Computed values

* baddeleyite-type hafnia, (Cu_i + Ca_Hf) complex, charge +2, spin 1/2, about C1 symmetry, nucleus: Cu with 4 O at 1.80 to 1.83 Å, 1 Ca at 2.56 Å and 1 Hf at 2.60 Å, part of the defect, 3.86 Å from the atom with the most spin: r2SCAN on HSE06 geometries (remark: transition-metal guests' couplings missed their lab check) Fermi contact contribution to the ⁶³Cu hyperfine coupling -3.25 MHz, axial hyperfine parameter b of copper-63 (A∥ = a_iso + 2b) -0.51 MHz
* magnesia, Cu_Mg center, charge 0, spin 1/2, about D4h symmetry, nucleus: Cu with 6 O at 2.03 to 2.16 Å, part of the defect and with the most spin: DD-PBE0 on HSE06 geometries (remark: transition-metal guests' couplings missed their lab check; much of the isotropic part may be the PAW potential's error; the orbital term is left out, and may be large) Fermi contact contribution to the ⁶³Cu hyperfine coupling -247 MHz
* zinc(II) oxide, (N_O + Cu_Zn) complex, charge +3, spin 1/2, about Cs symmetry, nucleus: Cu with 2 O at 1.81 Å and 1 N at 1.88 Å, part of the defect, 1.88 Å from the atom with the most spin: PBEsol on HSE06 geometries (remark: transition-metal guests' couplings missed their lab check; may be spin-contaminated; much of the isotropic part may be the PAW potential's error; the orbital term is left out, and may be large) Fermi contact contribution to the ⁶³Cu hyperfine coupling -63.3 MHz